Calculated properties

β-Si3N4 in P63/m, vacancy of Si next to interstitial O, charge +3, spin 1/2, about C1 symmetry, nucleus: N with 1 O at 1.41 Å and 2 Si at 1.72 to 1.74 Å, 2.26 Å from the atom with the most spin | HSE06 | net p spin on the atom (in its PAW sphere) 0.011 electrons
monoclinic HfO<sub>2</sub> in P2<sub>1</sub>/c, substitutional As impurity at the O site, charge 0, spin 1/2, on the O site with 3 Hf at a mean 2.08 Å, about C1 symmetry, nucleus: O with 4 Hf at 2.13 to 2.33 Å, 2.98 Å from the atom with the most spin | HSE06 (remark: this charge is never the stable one) | net p spin on the atom (in its PAW sphere) 0.016 electrons
ZnO, complex formed by a substitutional N impurity at the O site and a substitutional Cu impurity at the Zn site, charge 0, spin 1, about C1 symmetry, nucleus: N with 1 Cu at 1.82 Å and 3 Zn at 1.96 to 2.06 Å, part of the defect, 1.82 Å from the atom with the most spin | HSE06 | net p spin on the atom (in its PAW sphere) 0.533 electrons
AlN, complex formed by a native N interstitial and interstitial H, charge -1, spin 1/2, about Cs symmetry, nucleus: N with 4 Al at 1.76 to 1.94 Å and 1 N at 2.00 Å, part of the defect and with the most spin | HSE06 (remark: this charge is never the stable one) | net p spin on the atom (in its PAW sphere) 0.434 electrons
alpha-quartz SiO<sub>2</sub> in P3<sub>2</sub>21, complex formed by interstitial H and a substitutional C impurity at the O site, charge 0, spin 1/2, about C1 symmetry, nucleus: O with 2 Si at 1.61 to 1.62 Å, 2.8 Å from the atom with the most spin | HSE06 | net p spin on the atom (in its PAW sphere) 0.011 electrons
ordered Hf<sub>0.5</sub>Zr<sub>0.5</sub>O<sub>2</sub> in Pc, complex formed by a native O interstitial and a native O interstitial, polar orthorhombic phase, Hf and Zr in alternate (001) planes, charge -1, spin 1/2, about C1 symmetry, nucleus: O with 1 O at 2.01 Å, 2 Hf at 2.06 to 2.46 Å and 1 Zr at 2.10 Å, part of the defect and with the most spin | HSE06 (remark: this charge is never the stable one) | net p spin on the atom (in its PAW sphere) 0.477 electrons
α-Al<sub>2</sub>O<sub>3</sub>, complex formed by an O monovacancy and a substitutional N impurity at the O site, charge +2, spin 1/2, about C1 symmetry, nucleus: N with 4 Al at 1.86 to 2.21 Å, part of the defect and with the most spin | HSE06 | net p spin on the atom (in its PAW sphere) 0.533 electrons
monoclinic Ga<sub>2</sub>O<sub>3</sub>, interstitial N, charge 0, spin 1/2, about C1 symmetry, nucleus: O with 3 Ga at 1.83 to 1.94 Å, 2.88 Å from the atom with the most spin | HSE06 | net p spin on the atom (in its PAW sphere) 0.009 electrons
InGaZnO4 in P2/m, Si on Ga's site next to Zn on Ga's site, Ga and Zn ordered in rows, charge +1, spin 1/2, about C1 symmetry, nucleus: O with 1 Ga at 1.94 Å and 2 Zn at 2.06 to 2.15 Å, with the most spin | HSE06 | net p spin on the atom (in its PAW sphere) 0.649 electrons
Si2N2O in Cmc21, interstitial H, charge 0, spin 1/2, about Cs symmetry, nucleus: N with 3 Si at 1.72 to 1.73 Å, 2.55 Å from the atom with the most spin, mean of 2 alike | HSE06 (remark: this charge is never the stable one) | net p spin on the atom (in its PAW sphere) 0.021 electrons
anatase (TiO<sub>2</sub>), substitutional Cu impurity at the Ti site, charge -2, spin 1/2, about C2v symmetry, nucleus: O with 2 Ti at 1.85 to 1.92 Å and 1 Cu at 1.98 Å, 1.98 Å from the atom with the most spin, mean of 2 alike | HSE06 | net p spin on the atom (in its PAW sphere) 0.030 electrons
bixbyite In2O3 in Ia-3, Ti on In's site next to interstitial O, charge 0, spin 1/2, on the In site with 6 O at a mean 2.19 Å, about C1 symmetry, nucleus: O with 1 Ti at 1.85 Å, 1 O at 2.04 Å and 1 In at 2.15 Å, part of the defect and with the most spin | HSE06 (remark: this charge is never the stable one) | net p spin on the atom (in its PAW sphere) 0.466 electrons
monoclinic ZrO<sub>2</sub>, complex formed by a Zr monovacancy and an O monovacancy, charge -1, spin 1/2, on the O site with 3 Zr at a mean 2.09 Å, about C1 symmetry, nucleus: O with 4 Zr at 2.16 to 2.29 Å, 2.76 Å from the atom with the most spin | HSE06 (remark: this charge is never the stable one) | net p spin on the atom (in its PAW sphere) 0.016 electrons